Computed values

Q: What does DFT-HSE06 give for Ni on Ti's site in anatase TiO2 in I41/amd (charge +2, spin 1, about C2 symmetry, nucleus: Ti with 6 O at 1.87 to 2.37 Å, 2.37 Å from the atom with the most spin, mean of 2 alike) (remark: not checked against measurements; a lower, rearranged state exists)?
A: The e²qQ/h of ⁴⁷Ti is 33.8 MHz and the η_EFG is 0.18.